{"compound": "Ge₂PtSe₂Te₂", "space_group": "C2/m, No. 12", "system": "two-dimensional structure, 2L", "method": "r²SCAN+rVV10", "calculated energy band gap [eV]": 0.6}
{"compound": "CuInGa4O8", "space_group": "F-43m", "system": "neutral In-on-Ga antisite, 28-atom cell", "method": "r2SCAN", "electronic DOS in a window of about ±0.4 eV centered on the Fermi energy [states/eV per atom]": 0.369, "spin polarization ratio near the Fermi energy [%]": -14.91, "total spin moment per cell [μ_B]": 0.144, "highest spin magnetic moment among all atomic sites [μ_B]": 0.095}
{"compound": "MgCd₄S₅", "space_group": "I4̄m2, No. 119", "method": "PBEsol", "calculated direct band gap [eV]": 1.348}
{"compound": "Sc5Bi4Te", "space_group": "I4/m", "system": "(110) surface, 13.2 Å film", "method": "HSE06", "electronic DOS in a window of about ±0.2 eV centered on the Fermi energy [states/eV per atom]": 0.247}
{"compound": "TaAu₂Cu", "system": "(110) thin film, film thickness ~8 Å", "method": "TM", "electronic DOS in a window of about ±0.2 eV centered on the Fermi energy [states/eV per atom]": 0.708}
{"compound": "Li₂MgMnF₆", "space_group": "R3, No. 146", "system": "Pt substitutional on Li (Pt_Li) (site 1 of 2), sublattice concentration 1/8", "method": "r²SCAN+rVV10", "substitution energy [eV]": 8.7}
{"compound": "Sr₂ZnPAs", "system": "(100) thin film, ~14 Å thick, indexed on the ordered crystal's axes, outermost P replaced by Sb", "method": "HSE06", "remark": "doubtful: this k-mesh is coarse for a metal", "vacuum work function [eV]": 3.3}
{"compound": "LaSc3N2O3", "space_group": "Cm", "method": "PBEsol", "effective mass of electrons [m_e]": 1.11}
{"compound": "pyrite-type CdSe₂", "system": "neutral Cd-site vacancy (V_Cd), 24-atom simulation cell", "method": "r2SCAN", "mean radial displacement of the defect's first coordination shell (positive outward) [Å]": -0.040, "largest displacement of a host atom [Å]": 0.069}
{"compound": "SiS2", "space_group": "P21/c", "observed": "SiS2 (Ibam): formation enthalpy -250.6 kJ/mol, or -0.8658 eV/atom (298 K)", "method": "rVV10", "ΔEf [eV/atom]": -0.8}
{"compound": "MnCr2O8", "space_group": "P-3", "method": "r2SCAN", "remark": "doubtful", "effective mass of electrons [m_e]": 2.80}
{"compound": "3R β-CuCNS", "space_group": "R3m", "system": "Ga substituting for C, 1 in 8", "method": "r2SCAN", "substitution energy [eV]": 1.7}
{"compound": "ZrBrCl", "space_group": "P2₁/m, No. 11", "system": "two-dimensional structure, 2L", "method": "HSE03", "remark": "doubtful", "effective mass of electrons [m_e]": 0.51}
{"compound": "GaAl₂P₃", "space_group": "Cc, No. 9", "method": "evGW@r²SCAN", "calculated energy band gap [eV]": 2.5}
{"compound": "Ag₅Cu₃", "space_group": "P4̄m2, No. 115", "system": "neutral Ag-site vacancy (V_Ag) (site 3 of 4), 32-atom simulation cell", "method": "PBEsol", "electronic DOS in a window of about ±0.4 eV centered on the Fermi energy [states/eV per atom]": 0.291}
{"compound": "IrPtCo₆Ni₂", "space_group": "Pm, No. 6", "method": "HSE06", "volume [Å^3/atom]": 13}
{"compound": "Ga₂AlAsTe₃ (010)", "space_group": "Cm, No. 8", "system": "4.1 Å thin film", "method": "HSE06", "average nearest-neighbor distance [Å]": 2.462, "extent of the slab's atomic coordinates along the surface normal [Å]": 3.328, "separation of the closest pair of atoms [Å]": 2.400}
{"compound": "LaTe₂S", "system": "neutral La-site vacancy (V_La) in a sheet, 32-atom simulation cell", "method": "r2SCAN", "remark": "doubtful", "vacuum work function [eV]": 5.3}
{"compound": "Sr₄Mg₃", "space_group": "I4/mmm, No. 139", "method": "r2SCAN", "volume [Å^3/atom]": 40}
{"compound": "HfTi₂N (100)", "space_group": "Cmmm, No. 65", "system": "6.8 Å thin film", "method": "r2SCAN", "specific surface energy [J/m^2]": 2.1}
{"compound": "hexagonal perovskite NaBa₃Ru₂O₉", "system": "Ir substitutional on Ru (Ir_Ru), sublattice concentration 1/4", "method": "HSE06", "remark": "not the ground state; doubtful: it includes the strain energy of another functional's geometry", "substitution energy [eV]": 0.7}
{"compound": "RhCu5", "space_group": "R32", "system": "neutral Cu vacancy (next to 9 Cu and 3 Rh), 24-atom cell, Cu-rich", "method": "SCAN+rVV10", "remark": "doubtful: it includes the strain energy of another functional's geometry", "formation enthalpy [eV]": 1.5}
{"compound": "YAu", "system": "(100) thin film, about 11 Å thick, with silver in place of the outermost gold", "method": "HSE06", "vacuum work function [eV]": 3.3}
{"compound": "AmI2", "space_group": "P21/c", "system": "Br substituting for I (3-fold site), 1 in 16", "method": "HSE06", "total spin moment per cell [μ_B]": 56, "highest spin magnetic moment among all atomic sites [μ_B]": 6.922}
{"compound": "LiFePO4", "space_group": "Cmcm", "system": "Ga substituting for Fe, 1 in 4", "method": "rMS-RPBEl", "total spin moment per cell [μ_B]": 11, "highest spin magnetic moment among all atomic sites [μ_B]": 3.512}
{"compound": "LaCu₆Si₂", "space_group": "P4/mmm, No. 123", "method": "rev-vdW-DF2", "electronic DOS in a window of about ±0.4 eV centered on the Fermi energy [states/eV per atom]": 0.365}
{"compound": "La₂Rh₃PtP₄", "space_group": "C222, No. 21", "system": "neutral La-site vacancy (V_La), 30-site supercell, all Δμ = 0 relative to the elemental phases", "method": "PBEsol", "formation enthalpy [eV]": 5.2}
{"compound": "SrNiGe3", "space_group": "I4mm", "method": "PBEsol", "volume [Å^3/atom]": 19}
{"compound": "YMn2Si", "space_group": "R3m", "system": "neutral Mn vacancy (site 2 of 2), 32-atom cell", "method": "optPBE-vdW", "electronic DOS in a window of about ±0.4 eV centered on the Fermi energy [states/eV per atom]": 0.842, "spin polarization ratio near the Fermi energy [%]": -1.96, "total spin moment per cell [μ_B]": 4.184, "highest spin magnetic moment among all atomic sites [μ_B]": 1.515}
{"compound": "Ba3RhC3N3", "space_group": "P63/m", "system": "Al substituting for C, 1 in 12", "method": "AM05", "remark": "doubtful: the moment doesn't fit the electron count, so bands are partly filled on this k-mesh", "calculated largest Eg near the Fermi energy [eV]": 0.595, "calculated occupied-unoccupied gap [eV]": 0.000}
{"compound": "RuCo₂Ni₂ (100)", "space_group": "C2/m, No. 12", "system": "7.2 Å thin film", "method": "PBEsol", "average nearest-neighbor distance [Å]": 2.408, "extent of the slab's atomic coordinates along the surface normal [Å]": 6.223, "separation of the closest pair of atoms [Å]": 2.383}
{"compound": "chalcopyrite CuInTe₂", "observed": "band gap 0.95 eV (chalcopyrite, 298 K)", "method": "DD-PBE0", "calculated largest Eg near the Fermi energy [eV]": 0.657, "calculated occupied-unoccupied gap [eV]": 0.657}